Q: What does LC-ωPBE-D3(BJ)/SMD//B3LYP-D4 give for the aqueous oxidation of the Si-Si bond of SiH(SiH3)2-SiH3 (a cluster model of silicon) by H2O2 with H3O⁺ (microsolvated by 3 additional waters, 1 M etchant with its components preassociated, oxidation in a single step) (remark: this method missed its lab check; the change with temperature is unreliable)?
A: The base-10 logarithm of the per-bond Eyring rate in s⁻¹ at 80 °C and a pre-associated etchant concentration of 1 mol L⁻¹ is -13.0.

Task: estimate the ωB97M-V/C-PCM//B3LYP-D4 result for Si-N cleavage by F⁻(aq) + NH4⁺(aq) in Si(NH2)3-N(SiH3)2 (SiN cluster model) (1 M pre-complexed etchant, +3 explicit H2O, associative route) (remark: this method missed its lab check; the change with temperature is unreliable; probably overstates the barrier, as another protonated group would leave first; ωB97M-V's Si-N barriers are far below those from measured etch rates).
Answer: base-10 logarithm of the per-bond Eyring rate in s⁻¹ at 80 °C and a pre-associated etchant concentration of 1 mol L⁻¹ 1.9

Q: What does ωB97M-V/C-PCM//B3LYP-D4 give for the aqueous oxidation of the Ge-Si bond of GeHF2-SiH3 (a cluster model of SiGe) by HO2⁻ (3 further explicit waters, etchant at 1 mol/L, multistep oxidation) (remark: this method missed its lab check; the change with temperature is unreliable; ωB97M-V's barriers for Ge and SiGe are far above those from measured etch rates)?
A: The log10 of the per-bond transition state theory rate in s⁻¹ at 80 °C in 1 M etchant is 4.3.

Q: What does PBE0-D3(BJ)/SMD//B3LYP-D4 give for the aqueous cleavage of the Si-C bond of SiF-CH2 at a corner of the cage Si4(CH2)6, whose other corners bear H (a cluster model of SiC) by HF2⁻ (3 additional explicit H₂O, etchant at 1 mol L⁻¹, associative reaction path) (remark: this method missed its lab check; the change with temperature is unreliable)?
A: The log10 of the per-bond transition state theory rate in s⁻¹ at 80 °C in 1 M etchant is -13.2.

Task: estimate the ωB97M-V/C-PCM//B3LYP-D4 result for hydrolysis of the Ti–N bond by liquid water in the Ti(OH)3-NHTi(OH)3 cluster model of an oxidized titanium nitride surface (hydrolysis in pure water, 3 additional explicit water molecules) (remark: this method missed its lab check; the change with temperature is unreliable; the metal has fewer neighbors than in many solids, so may react far more easily than its film; the metal may hold too few waters; ωB97M-V's barriers on metals are below measured ones; forms with a further bridge, which can be much lower, were left out).
Answer: log10 of the reaction rate per bond in 1/s from the Eyring equation for pure water at 80 °C 10.8 and log10 of the reaction rate per bond in 1/s from the Eyring equation for pure water at 160 °C 11.5

Q: What does PBE0-D3(BJ)/SMD//B3LYP-D4 give for the oxidation of the Si–Sn bond in the SiGeSn cluster model Si(OH)3-SnH3 by H2O2 in aqueous solution (with 3 extra water molecules treated explicitly, 1 mol L⁻¹ etchant, oxidation via a multistep mechanism) (remark: this method missed its lab check; the change with temperature is unreliable)?
A: The log10 of the per-bond transition state theory rate in s⁻¹ at 80 °C in 1 M etchant is 1.8.

Task: estimate the LC-ωPBE-D3(BJ)/SMD//B3LYP-D4 result for the reaction Si(SiH3)2(OH)-SiH3 + HF2⁻ (Si-Si cleavage, aqueous, Si cluster model) (1 further explicit water, etchant at 1 mol/L, associative path) (remark: this method missed its lab check; the change with temperature is unreliable; rough, as its top isn't a saddle; with so few waters the separated reactants lie too high, so the etchant seems too reactive).
Answer: log10 of the per-bond transition state theory rate in s⁻¹ at 80 °C in 1 M etchant -3.1

Q: What does r²SCAN-D4/SMD//B3LYP-D4 give for the aqueous cleavage of the Si-Ge bond of SiH(GeH3)F-GeH3 (a cluster model of SiGe) by water (3 further explicit waters, in pure water, associative path) (remark: this method missed its lab check; the change with temperature is unreliable; ωB97M-V's barriers for Ge and SiGe are far above those from measured etch rates)?
A: The log10 of the reaction rate per bond in 1/s from the Eyring equation for pure water at 80 °C is 1.4 and the log10 of the reaction rate per bond in 1/s from the Eyring equation for pure water at 160 °C is 2.1.

Task: estimate the r²SCAN-D4/SMD//B3LYP-D4 result for the aqueous cleavage of the Si-O bond of Si(OH)3-OB(OH)3⁻ (a cluster model of borosilicate glass) by F⁻ (3 additional explicit H₂O, etchant at 1 mol L⁻¹, associative reaction path) (remark: this method missed its lab check; the change with temperature is unreliable; continuum solvation is poor at so high a charge).
Answer: log10 of the per-bond transition state theory rate in s⁻¹ at 80 °C in 1 M etchant 0.7

Task: estimate the LC-ωPBE-D3(BJ)/SMD//B3LYP-D4 result for the wet-etch step in which HF in water breaks the Ge-S bond of the GeS2 cluster model GeH2(OH)-SGeH3 (3 additional explicit H₂O, etchant at 1 mol L⁻¹, associative reaction path) (remark: this method missed its lab check; the change with temperature is unreliable).
Answer: log10 of the per-bond transition state theory rate in s⁻¹ at 80 °C in 1 M etchant 0.9

Task: estimate the LC-ωPBE-D3(BJ)/SMD//B3LYP-D4 result for the aqueous oxidation of the Si-H bond of Si(OSiH3)3-H (a cluster model of silicon's native oxide) by peracetic acid with HF (+3 explicit H2O, [preassociated etchant] = 1 M, stepwise oxidation) (remark: this method missed its lab check; the change with temperature is unreliable).
Answer: base-10 logarithm of the per-bond Eyring rate in s⁻¹ at 80 °C and a pre-associated etchant concentration of 1 mol L⁻¹ -7.7

Task: estimate the DLPNO-CCSD(T)/CBS//B3LYP-D4 plus ωB97M-V/SMD solvation result for the aqueous cleavage of the Si-Ge bond of SiH(OH)2-GeH3 (a cluster model of SiGe) by HF2⁻ (3 further explicit waters, etchant at 1 mol/L, associative path) (remark: this method missed its lab check; the change with temperature is unreliable; ωB97M-V's barriers for Ge and SiGe are far above those from measured etch rates).
Answer: log10 of the per-bond transition state theory rate in s⁻¹ at 80 °C in 1 M etchant 3.4